First-principles data

Q: What does DFT (LDA) give for CsLiCuAgBr4 (space group C2) (remark: doubtful: it includes the strain energy of another functional's geometry)?
A: The ΔE_mix vs. I222 CsLiCu2Br4 and I222 CsLiAg2Br4 is 1.209 meV per atom.